{"compound": "free-standing HfO2 slab (parent phase: polar orthorhombic Pca21, orientation: (011), cation layers: 8)", "system": "polar axis c, with 4 H2O taken up on each face per 37 Å² cell", "method": "r2SCAN+rVV10", "remark": "not checked against measurements", "spacing between cation layers 7 and 8 (counted from the polarization's positive face) [Å]": 1.785}
{"compound": "free-standing ZrO2 slab (parent phase: polar orthorhombic Pca21, orientation: (101), cation layers: 8)", "system": "polar axis c, with 1 NH3 taken up on each face per 37 Å² cell", "method": "r2SCAN+rVV10", "remark": "not checked against measurements; it may have no barrier to the lower form; only metastable", "spacing between cation layers 7 and 8 (counted from the polarization's positive face) [Å]": 1.674}
{"compound": "free-standing Hf0.5Zr0.5O2 slab (parent phase: polar orthorhombic Pca21, orientation: (101), cation layers: 8)", "system": "polar axis c, Hf and Zr in alternate planes, with 1 × (O replaced by NH) on each face per 37 Å² cell", "method": "r2SCAN+rVV10", "remark": "not checked against measurements", "spacing between cation layers 7 and 8 (counted from the polarization's positive face) [Å]": 1.572}